Calculated properties

Formula  Symmetry  Method  Result
Ni3 Pd1 Sb4 Sr2  P$\bar{4}$m2  r2SCAN  electrons per atom (filled shells, Sb 5p) 3.9; band centre from the Fermi level (filled shells, Sb 5p) -3.40 eV
N3 Na4 Tc1  Cc  r2SCAN  electrons per atom (filled shells, Tc 4d) 4.9; band centre from the valence band top (filled shells, Tc 4d) -3.35 eV; electrons per atom (filled shells, N 2p) 4.2; band centre from the valence band top (filled shells, N 2p) -2.27 eV
Ba1 F6 K1 La1  P$\bar{6}$  r2SCAN  electrons per atom (filled shells, K 3p) 6.0; band centre from the valence band top (filled shells, K 3p) -9.37 eV; electrons per atom (filled shells, Ba 5p) 5.9; band centre from the valence band top (filled shells, Ba 5p) -8.14 eV; electrons per atom (filled shells, La 5d) 0.9; band centre from the valence band top (filled shells, La 5d) -1.71 eV
Ca2 P3 Pa1  C2/m  r2SCAN  electrons per atom (filled shells, Pa 6d) 3.0; electrons per atom (filled shells, Pa 5f) 1.6; band centre from the valence band top (filled shells, Pa 5f) -0.58 eV; electrons per atom (filled shells, P 3p) 4.2; band centre from the valence band top (filled shells, P 3p) -1.19 eV